We ran r2SCAN on HfTaSn [P4/nmm] and found that its nearest neighbours (Ta–Ta) is 2.82 Å, its nearest neighbours (Ta–Sn) is 2.89 Å and its nearest neighbours (Hf–Sn) is 2.91 Å.
When AmNaFr₂I₆ [Fm-3m] is calculated with r2SCAN+rVV10, the highest NQR line (I) is 61.5 MHz.
We ran r2SCAN on V2W2Cr [C2/m] and found that its plasma frequency is 5.13 eV, its rms Fermi velocity is 5.09 ×10⁵ m/s, its resistivity times mean free path is 10.4 ×10⁻¹⁶ Ω m², its lowest plasma frequency is 4.94 eV, its highest plasma frequency is 5.46 eV and its resistivity times mean free path along best axis is 9.41 ×10⁻¹⁶ Ω m².
We ran r2SCAN on ZnCu₅Pd₆ [Cmmm] and found that its states at the Fermi level is 0.24 per eV per atom.